Computed values

1. ordered Cd0.25Hg0.25Zn0.5Te (space group Cm): Stillinger-Weber (force field) bulk modulus 48 GPa
2. Cd2SnPbPAs3 (space group P1): DFT (PBEsol) bulk modulus 54 GPa
3. HfZr2MoC4 (space group R3m): DFT (PBEsol) bulk modulus 269 GPa
4. Li2SrCaMg2Si2N6 (space group C2): PET-MAD-S 1.6 (machine-learned potential) bulk modulus 106 GPa
5. IrNi3Se8 (space group P-3m1): rVV10 bulk modulus 60 GPa
6. Ba4SrMg3Si4 (space group Pm): DFT (PBEsol) bulk modulus 36 GPa
7. ordered Al0.25In0.75P0.25As0.25Sb0.5 (space group Amm2): DFT (PBEsol) bulk modulus 53 GPa
8. CaN6 (space group Fddd): DFT (r2SCAN) bulk modulus 52 GPa [measured: bulk modulus = 31 GPa]
9. Nb2WSi6 (space group C222): hybrid DFT (HSE06) bulk modulus 208 GPa
10. Cd2Hg3Te5 (space group Imm2): Stillinger-Weber (force field) bulk modulus 42 GPa
11. AgCu2Al2 (space group P4/mbm): PET-MAD-S 1.6 (machine-learned potential) bulk modulus 106 GPa
12. Ta3Mo5 (space group Im-3m): DFT (PBEsol) bulk modulus 256 GPa
13. Cs2MgI4 (space group I4/mmm): MACE-MPA-0 (machine-learned potential) bulk modulus 14 GPa
14. ScPt2Zn (space group I-4m2): SevenNet-0 (machine-learned potential) bulk modulus 162 GPa
15. TiWO5 (space group Cm): DFT (PBEsol) bulk modulus 150 GPa
16. Ti3Cu2 (space group I4/mmm): DFT (PBEsol) bulk modulus 137 GPa